Cu2P7 [C2/m]
functional: an optimally tuned hybrid (PBE-based, with a spin-orbit correction)
calculated excess of the least direct gap over the band gap, by the optimally tuned hybrid: 0.00 eV

InCu₂BSe₄ [I-4]
functional: an optimally tuned hybrid (PBE-based, with a spin-orbit correction)
calculated excess of the least direct gap over the band gap, by the optimally tuned hybrid: 0.00 eV

hexagonal Li₂O₂ [P6₃/mmc]
functional: an optimally tuned hybrid (PBE-based)
calculated excess of the least direct gap over the band gap, by the optimally tuned hybrid: 0.00 eV
tuned share of exact exchange at short range: 42.8 %
spread of the Wannier function that it's tuned on: 1.65 Å²

magnesium cadmium zinc selenide (Mg₂CdZnSe₄) [I-42m]
functional: an optimally tuned hybrid (PBE-based, with a spin-orbit correction)
calculated excess of the least direct gap over the band gap, by the optimally tuned hybrid: 0.00 eV

zinc blende CdSe [F-43m]
functional: an optimally tuned hybrid (PBE-based, with a spin-orbit correction)
calculated excess of the least direct gap over the band gap, by the optimally tuned hybrid: 0.00 eV

InBa₂O₃F [P4/nmm]
functional: an optimally tuned hybrid (PBE-based, with a spin-orbit correction)
calculated excess of the least direct gap over the band gap, by the optimally tuned hybrid: 0.75 eV

zinc tin oxide (ZnSn₂O₅) [Cmcm]
functional: an optimally tuned hybrid (PBE-based, with a spin-orbit correction)
calculated excess of the least direct gap over the band gap, by the optimally tuned hybrid: 0.23 eV

calcite-type InBO₃
functional: an optimally tuned hybrid (PBE-based, with a spin-orbit correction)
calculated excess of the least direct gap over the band gap, by the optimally tuned hybrid: 0.49 eV